Simulation summary

At the PBE level, the (11-20) face of GaInO3 (space group R3c, no. 161) (5.3 Å slab) shows an ionization potential (IP) of 6.82 eV.
At the r2SCAN level, a substitutional Ti impurity at the W site in Mo2TaW (space group P2/m, no. 10) (25% Ti doping) shows a lattice parameter a of 2.781 angstrom, a b-axis lattice constant of 4.467 angstrom, a lattice constant c of 5.302 angstrom, a mean distance between the dopant and its 8 nearest neighbours of 2.772 angstrom and a volume change per atom of -0.075 %.
According to optB88-vdW, a neutral missing Ca atom (10-fold site) in As4Ca3In2 (space group Pnnm, no. 58) (36-atom host supercell, chemical potentials taken from the elemental phases) (remark: doubtful: it includes the strain energy of another functional's geometry) has a ΔEf of 3.90 eV.
According to SevenNet-0 (machine-learned potential), FeCoPd4 (space group Cm) has an atomic volume of 14.2 Å³/atom.